First-principles data

Compound  System  Functional  Remark  Result
a-SiO$_2$ (4.1 F/nm²)  etch step (*O)SiF3 + CF2(g) → SiF3-CF2-*O (CF2 inserting into the Si-O back bond; once the site has reacted with 1 HF), at a site with one Si that starts bonded to F at 1.56, F at 1.57, F at 1.57 and O at 1.61 Å, whose 1.61 Å bond breaks, 1.45 nm² cell  r2SCAN+rVV10  one patch of a glass that a learned potential made; one site of one small amorphous model; the surface is metastable, as it has a lower form  change in zero-point energy from the adsorbed reactant to the transition state 0.06 eV; zero-point energy correction to the TS energy with respect to the isolated reactants 0.08 eV; ΔE$_{ZPE}$ of adsorption into the pre-reaction state 0.02 eV; ΔE$_{ZPE}$ for forming the product from the separated reactants 0.12 eV
dimer-reconstructed Si(100)-(2×1) surface with each dimer atom capped by one H  etch step (*Si)2(*SiH)SiF + H2O2(g) → (*Si)2SiF(OH) + *SiH(OH) (H2O2 breaking the Si-Si dimer bond), surface area of 1.18 nm² per cell  r2SCAN+rVV10  a structure isn't fully relaxed; other bonds change too  zero-point correction to the activation barrier (from an intermediate) 0.02 eV; ZPE correction to the transition-state energy (vs. separated reactants) -0.02 eV
Si$_{0.5}$Ge$_{0.5}$(100)-(2×1), with one F on each dimer atom  etch step (*Si)2(*SiF)GeF + HF(g) → (*Si)2GeF2 + *SiHF (HF breaking the Ge-Si dimer bond), bonded neighbors of one Ge in the initial state: F (1.74 Å), Si (2.40 Å), Si (2.41 Å), Si (2.46 Å), lateral cell area 1.22 nm²  r2SCAN+rVV10  one random arrangement of the alloy  ZPVE correction to the activation barrier from the adsorbed state -0.09 eV; ZPE correction to the transition-state energy (vs. separated reactants) -0.01 eV; ZPE correction to E$_{ads}$ before reaction 0.08 eV; reaction ZPE change, ΔZPE_rxn (product minus separated reactants) 0.02 eV